Calculated properties

formula & space group & functional & result \\
\hline
HfRh & Pm-3m & DFT-r2SCAN & averaged Hf self-IFC 143 N/m; averaged Rh self-IFC 50 N/m \\
Cu$_{2}$MgY$_{2}$ & P4/mbm, no. 127 & DFT-r2SCAN & averaged Y self-IFC 79 N/m; averaged Mg self-IFC 54 N/m; averaged Cu self-IFC 60 N/m \\
CeSe2Br2 & C2/m, #12 & r²SCAN+rVV10 & averaged Ce self-IFC 161 N/m; averaged Se self-IFC 115 N/m; averaged Br self-IFC 59 N/m \\
lanthanum iodide (LaI$_{3}$) & Cmcm, no. 63 & r²SCAN+rVV10 & averaged La self-IFC 95 N/m; averaged I self-IFC 55 N/m \\
rubidium tetraphenylborate (C$_{24}$H$_{20}$BRb) & I$\bar{4}$2m, no. 121 & r²SCAN+rVV10 & averaged Rb self-IFC 44 N/m; averaged B self-IFC 486 N/m; averaged C self-IFC 759 N/m; averaged H self-IFC 226 N/m \\
Sb$_{2}$Sn$_{2}$Te$_{5}$ & P$\bar{3}$m1, no. 164 & r²SCAN+rVV10 & averaged Sn self-IFC 47 N/m; averaged Sb self-IFC 60 N/m; averaged Te self-IFC 62 N/m \\
NiO$_{3}$Pt & R$\bar{3}$, no. 148 & r²SCAN+U & averaged Ni self-IFC 188 N/m; averaged Pt self-IFC 686 N/m; averaged O self-IFC 255 N/m \\
C$_{8}$H$_{16}$Au$_{2}$N$_{8}$Zn & C2/m, no. 12 & r²SCAN+rVV10 & averaged Zn self-IFC 129 N/m; averaged Au self-IFC 204 N/m; averaged C self-IFC 776 N/m; averaged N self-IFC 701 N/m; averaged H self-IFC 251 N/m \\
CoO$_{4}$Sc$_{2}$ & Fd$\bar{3}$m, no. 227 & r²SCAN+U & averaged Co self-IFC 146 N/m; averaged Sc self-IFC 276 N/m; averaged O self-IFC 187 N/m \\
AlBeLa$_{3}$S$_{7}$ & P6$_{3}$, no. 173 & DFT-r2SCAN & averaged La self-IFC 116 N/m; averaged Be self-IFC 117 N/m; averaged Al self-IFC 127 N/m; averaged S self-IFC 110 N/m \\
Ca$_{2}$MgPt$_{2}$ & Immm, no. 71 & DFT-r2SCAN & averaged Ca self-IFC 72 N/m; averaged Mg self-IFC 92 N/m; averaged Pt self-IFC 93 N/m \\
AsS$_{3}$Tl$_{3}$ & R3m, no. 160 & r²SCAN+rVV10 & averaged Tl self-IFC 31 N/m; averaged As self-IFC 183 N/m; averaged S self-IFC 86 N/m \\
Ba$_{4}$O$_{10}$Ru$_{3}$ & Cmce, no. 64 & DFT-r2SCAN & averaged Ba self-IFC 88 N/m; averaged Ru self-IFC 505 N/m; averaged O self-IFC 160 N/m \\
SrHPO3·H2O & P21/c & r²SCAN+rVV10 & averaged Sr self-IFC 119 N/m; averaged H self-IFC 220 N/m; averaged P self-IFC 987 N/m; averaged O self-IFC 379 N/m \\
Hf7ZrO16 & I-4m2 & DFT-r2SCAN & averaged Hf self-IFC 340 N/m; averaged Zr self-IFC 332 N/m; averaged O self-IFC 230 N/m \\
orthorhombic Ag$_{3}$Sn & - & DFT-r2SCAN & averaged Ag self-IFC 55 N/m; averaged Sn self-IFC 75 N/m \\
Ag$_{2}$CdGeS$_{4}$ & I$\bar{4}$2m, no. 121 & DFT-r2SCAN & averaged Ag self-IFC 46 N/m; averaged Cd self-IFC 84 N/m; averaged Ge self-IFC 237 N/m; averaged S self-IFC 135 N/m \\
MoSSe$_{3}$W & P$\bar{6}$m2, no. 187 & r²SCAN+rVV10 & averaged W self-IFC 385 N/m; averaged Mo self-IFC 366 N/m; averaged Se self-IFC 201 N/m; averaged S self-IFC 209 N/m \\
yttrium orthosilicate (Y$_{2}$SiO$_{5}$) & P2$_{1}$/c, no. 14 & DFT-r2SCAN & averaged Y self-IFC 229 N/m; averaged Si self-IFC 744 N/m; averaged O self-IFC 262 N/m \\
orthorhombic O$_{3}$SrTc & - & DFT-r2SCAN & averaged Sr self-IFC 100 N/m; averaged Tc self-IFC 453 N/m; averaged O self-IFC 194 N/m \\
MgZn2S3 & Cmc21 & DFT-r2SCAN & averaged Mg self-IFC 113 N/m; averaged Zn self-IFC 109 N/m; averaged S self-IFC 145 N/m \\
CaO2 & C2/c & DFT-r2SCAN & averaged Ca self-IFC 146 N/m; averaged O self-IFC 190 N/m \\
Ba$_{3}$IrO$_{6}$Y & R$\bar{3}$c, no. 167 & DFT-r2SCAN & averaged Ba self-IFC 109 N/m; averaged Y self-IFC 271 N/m; averaged Ir self-IFC 480 N/m; averaged O self-IFC 144 N/m \\
Fe$_{11}$O$_{12}$ & P$\bar{1}$, no. 2 & r²SCAN+U & averaged Fe self-IFC 163 N/m; averaged O self-IFC 151 N/m \\